formula & symmetry & system & theory & remark & result & observed \\
\hline
beta-gallia & - & oxygen divacancy (VO–VO), charge +1, spin 1/2, on the O site with 3 Ga at a mean 1.91 Å and the O site with 3 Ga at a mean 1.87 Å, about C1 symmetry, nucleus: Ga with 5 O at 1.90 to 2.03 Å, 3.57 Å from the atom with the most spin & DD-PBE0 on HSE06 geometries & this charge is never the stable one & e²qQ/h for ⁶⁹Ga 30.2 MHz; atomic spin population (Voronoi partitioning) 0.094 electrons & - \\
bare AlN(10-10) & - & neutral Ca atom on Al's site, A = 1.23 nm² per surface cell & r2SCAN+rVV10 & - & mean bond length ⟨d(Ca–host)⟩ for Ca at a site in the 6th atomic layer 2.34 angstrom & - \\
zinc blende Al0.75Sc0.25N with C on 4.17% of the anion sites and O on 4.17% of the anion sites & - & fully relaxed, single Al36Sc12C2N44O2 SQS & PBEsol & not checked against measurements & cell parameter a 4.501 angstrom & - \\
dried a-SiO2 slab with a free OH coverage of 1.4 nm⁻² and strained Si exposed at the surface & - & C atom (bonded to 3 H and Hf) of intact adsorbed HfCp2Me2, coverage = 0.69/nm2 & r2SCAN ΔSCF on r2SCAN+rVV10 geometries & its lab check passed, but had no case like this; one small patch, and a learned potential made the glass; the surface is metastable, as it has a lower form; partly dissociated, with a bond stretched by over 18%; at best metastable, as a reacted form is lower & E_B(C 1s) (adsorbate-free surface E_vac = 0, calibrated to one experimental line) 289.99 eV & - \\
zinc-blende InP & F-43m & Fe on In's site, in its lowest form at each charge & HSE06 & - & (0/−1) defect level above the top of the valence band 0.59 eV; pressure coefficient of ε(0/-1) − E_V 10 meV/GPa; pressure coefficient of the (0/-1) transition level relative to the conduction band, as depth below the CBM 79 meV/GPa & InP (F-43m): defect level above the valence band 0.7 eV (for Fe, single acceptor (0/-)) \\
iridium monosilicide & #62 & diffusion of interstitial Pt, lattice constants ordered as b < a < c & RPBE on r2SCAN geometries & not checked against measurements & diffusion barrier along [010] 1.64 eV; migration barrier in all three dimensions 2.33 eV; formation energy of the highest transition state for Pt migration, referenced to bulk Pt 3.21 eV; energy of the true interstitial relative to the lowest-energy configuration, in which it occupies a host site 0.55 eV; activation energy for migration as a true interstitial, with no stop on a host atom's site 1.39 eV & - \\
gas-phase reaction HfCpCl3 + Si(OSiH3)3 → HfCpCl2 + SiCl(OSiH3)3 & - & second reactant: a molecular model of an E′ centre, which is a threefold Si with an unpaired electron; surface modeled: silica & ωB97M-V//ωB97X-D3(BJ) & not checked against measurements; strong spin-orbit coupling is left out & reaction Gibbs energy Δ_rG at 100 °C and 1 bar -17.6 kJ mol⁻¹; reaction Gibbs energy Δ_rG at 200 °C and 1 bar -16.2 kJ mol⁻¹; reaction Gibbs energy Δ_rG at 300 °C and 1 bar -14.8 kJ mol⁻¹; reaction Gibbs energy Δ_rG at 400 °C and 1 bar -13.4 kJ mol⁻¹ & - \\
clean Pd(111) & - & N atom (in C2H6N; bonded to 2 C, and to 2 Pd of the surface) of the adsorbed product of the step Ti(NMe2)4 → Ti(NMe2)3* + NMe2*, coverage = 0.95/nm2 & r2SCAN on r2SCAN+rVV10 geometries & the product may have lower forms & N Bader charge (ground state) -0.99 e; Bader charge of N with the core hole (hole charge included) -1.09 e; number of electrons gained by the adsorbate on core-hole formation from Bader analysis, which overestimates the charge transfer 0.81 & - \\
the reaction SiFI3* → SiI3* + F* on Si-terminated HfSi(210) (axes b < c < a) & - & - & optB88-vdW//rev-vdW-DF2 & not checked against measurements; an adsorbate has partly split & ΔE_rxn (species adsorbed separately) -0.59 eV & - \\
vanadium aluminium carbide & #194 & diffusion of interstitial N, along the fastest axis, parallel to the (001) plane, NH3 and H2 partial pressures of 1 bar each, dilute-solution approximation, compound formation neglected & r2SCAN + harmonic transition-state theory & not checked against measurements; one saddle of the network is mostly a move of host atoms, with an assumed prefactor; beyond the dilute limit, so only a formal value & log₁₀ of the permeability Φ (atoms m⁻¹ s⁻¹) at 100 °C -2.4; log₁₀ of the permeability Φ (atoms m⁻¹ s⁻¹) at 400 °C 9.2; log₁₀ of the permeability Φ (atoms m⁻¹ s⁻¹) at 800 °C 14.7 & - \\
hydroxylated alpha-phase Al2O3 (0001) with 15.3 × 10¹⁴ bridging OH groups per cm² & - & N atom (in a molecule with no bond to the surface; bonded to 2 H and C; accepting an H bond from O, donating an H bond to O) of intact adsorbed BuNH2, coverage = 0.73/nm2 & r2SCAN on r2SCAN+rVV10 geometries & - & N Bader charge (ground state) -1.20 e; Bader charge of N with the core hole (hole charge included) -1.19 e; number of electrons gained by the adsorbate on core-hole formation from Bader analysis, which overestimates the charge transfer 0.10 & - \\
monoclinic ZrO2 & P21/c & N on O's site next to Ti on Zr's site, charge 0, spin 1/2, on the O site with 3 Zr at a mean 2.09 Å, about C1 symmetry, nucleus: Ti with 6 O at 1.86 to 2.35 Å and 1 N at 1.96 Å, part of the defect, 1.96 Å from the atom with the most spin & PBEsol on HSE06 geometries & transition-metal guests' couplings missed their lab check; this charge is never the stable one; the orbital term is left out, and may be large & ⁴⁷Ti anisotropic hyperfine coupling b (A∥ = a + 2b) -0.36 MHz & - \\
gas-phase reaction Sc(MeCp)3 + NH3 → Sc(MeCp)2(NH2) + MeCpH & - & - & ωB97M-V//PBE0-D3(BJ) & not checked against measurements & ΔH(298 K) of reaction 13.0 kJ mol⁻¹; ΔG_rxn at 298 K and 1 bar -3 kJ mol⁻¹ & - \\
gas-phase formation of Nb(CH3O)2Cl3 and HCl from Nb(CH3O)Cl4 and CH3OH by protonolysis & - & - & ωB97M-V//ωB97X-D3(BJ) & this method missed its lab check on activation energies & singlet TS enthalpy relative to isolated reactants (T = 298 K) -11.4 kJ mol⁻¹ & - \\
reaction Al(C2H5)2(dmap)* → Al(C2H5)(dmap)* + C2H5* on Al-terminated θ-CuAl2(001) & - & dmap: 1-dimethylamino-2-propoxide & r2SCAN+rVV10//rev-vdW-DF2 & the same calculation in rev-vdW-DF2 missed its lab check & reaction barrier measured from the adsorbed reactant 0.52 eV; E_TS relative to the gas-phase reactant -1.40 eV & - \\
amorphous In-Ga-Zn-O (In:Ga:Zn = 3:1:1) & - & O atom (bonded to 2 In and 2 Zn; 3.25 Å from the defect) at interstitial H (charge +1; as a hydroxyl; nearest metals In at 2.5 Å, Ga at 2.6 Å, Zn at 2.6 Å, In at 2.6 Å and In at 2.7 Å) & HSE06 on r2SCAN geometries & such values missed their lab check; a learned potential made the glass & oxygen-17 quadrupolar coupling C_Q 2.61 MHz & - \\
non-crystalline In2O3 & - & O atom (of a hydroxyl; neighbours In at 2.23 Å (which has 5 O), In at 2.31 Å (5 O), In at 2.38 Å (5 O); H at 0.980 Å; 0.98 Å from the defect) at interstitial H (charge +1; as a hydroxyl; nearest metals In at 2.6 Å, In at 2.7 Å, In at 2.8 Å, In at 2.9 Å and In at 2.9 Å) & HSE06 on r2SCAN geometries & such values missed their lab check; a learned potential made the glass & oxygen-17 quadrupolar coupling C_Q -5.77 MHz; electric-field-gradient (EFG) asymmetry η 0.55 & - \\
insertion channel of the gas-phase SiF2 + VOCl3 reaction leading to VO(SiClF2)Cl2 & - & - & ωB97M-V//ωB97X-D3(BJ) & this method missed its lab check on activation energies & singlet TS enthalpy relative to isolated reactants (T = 298 K) 11.3 kJ mol⁻¹ & - \\
cristobalite-like germanium(IV) selenide & #122 & Re-on-Ge substitution (ReGe) & HSE06 & this charge state isn't settled & minimum Re–Se interatomic distance in charge state -3 2.27 angstrom; displacement of Re from the lattice site in charge state -3 0.55 angstrom & - \\
the first transition state in the aqueous cleavage of the Si-O bond of SiF3-OGa(OH)2(H2O) (a cluster model of a silicate of Ga) by H3PO4 & - & 3 further explicit waters, etchant at 1 mol/L, associative path; at this point: Si-O forms & B3LYP-D4/C-PCM & - & Si–O(leaving group) distance 1.585 angstrom; magnitude of the unstable-mode frequency 152 cm^-1; incipient Si–O bond length 2.257 angstrom; angle between the incoming and leaving groups at the reaction center 88 deg & - \\
SiO2 on Si0.75Ge0.25(110) strained to Si & - & O atom (bonded to 2 Si at 1.62 Å with an angle of 141°; 2.0 Å from the defect's centre; 1.8 Å into the amorphous SiO2 from the interface) at a Si dangling bond (backed by two O and one Si) with added F (charge 0; 1.7 Å into the amorphous SiO2 from the interface) in a stack & PBEsol ΔSCF on HSE06 geometries & atoms' shifts narrowly missed their lab check; one small model of the interface & O 1s XPS peak shift toward higher binding energy from the average position inside the amorphous SiO2 before the defect is introduced -0.44 eV; initial-state term of the O 1s XPS chemical shift, measured from the mean peak position within the amorphous SiO2 layer of the model without the defect 0.13 eV; O 1s final-state shift, referenced to the mean peak position in the interior of the pristine amorphous SiO2 -0.57 eV & - \\
hafnium orthosilicate & #141 & hafnium–oxygen divacancy (VHf–VO), charge 0, atom: Hf with 7 O at 1.97 to 2.22 Å, 3.7 Å from the defect & r2SCAN ΔSCF & such values missed their lab check, which had only other elements; the frozen core may make Hf's shifts 10 to 20% too large & Hf 4f XPS chemical shift relative to the defect-free host -0.34 eV; Hf 4f BE shift due to initial-state effects, relative to the perfect lattice -0.40 eV; core-hole screening component of the hafnium 4f XPS chemical shift vs. the defect-free crystal 0.06 eV & - \\
polar orthorhombic (Pca21) ZrO2 with Ca on 3.12% of the cation sites and W on 3.12% of the cation sites & - & stress-free, one quasi-random Zr30CaWO64 cell & HSE06 on r2SCAN+rVV10 geometries & not checked against measurements & calculated E_g (counting any defect levels) 3.9 eV & - \\
In-Zn-O in the amorphous phase (In:Zn at. ratio 1:2) & - & Zn atom (bonded to 4 O at 1.93 to 2.03 Å), pristine, quenched model 7 & r2SCAN with semicore states & such values missed their lab check; a learned potential made the glass; the sign means little, as η is near 1 & ⁶⁷Zn C_Q -17.3 MHz & - \\